DFT results

crystal  space group  theory  result
Li4Y3BiSe8  R-3m  r2SCAN  volume 23.5 Å³ per atom
Cd3O2S  Cc  HSE06 with spin–orbit coupling  Seebeck coefficient along the maximum-conductivity direction at zero doping and T = 600 K -600 μV/K; Seebeck coefficient along the maximum-conductivity direction at zero doping and T = 900 K -442 μV/K; Seebeck coeff. (intrinsic, 2nd most conductive direction, 600 K) -884 μV/K; Seebeck coeff. (intrinsic, 2nd most conductive direction, 900 K) -584 μV/K; S (undoped, third-best conducting axis, 600 K) -901 μV/K; S (undoped, third-best conducting axis, 900 K) -601 μV/K
KV2SbO8  Pnma  r2SCAN  rms displacement of K along the a axis at 298 K 0.157 Å; rms vibrational amplitude of K in the b direction at 298 K 0.177 Å; rms displacement of K along c at 298 K 0.142 Å; rms displacement of V along the a axis at 298 K 0.085 Å; rms vibrational amplitude of V in the b direction at 298 K 0.081 Å; rms displacement of V along c at 298 K 0.086 Å
BaZn2Si2O7  Cmcm  r2SCAN  rms displacement of Ba along the a axis at 298 K 0.108 Å; rms vibrational amplitude of Ba in the b direction at 298 K 0.119 Å; rms displacement of Ba along c at 298 K 0.088 Å; rms displacement of Zn along the a axis at 298 K 0.088 Å; rms vibrational amplitude of Zn in the b direction at 298 K 0.100 Å; rms displacement of Zn along c at 298 K 0.086 Å